K2TiO3 (space group Imm2, no. 44)
functional: TM
V/N: 15.4 Å³ per atom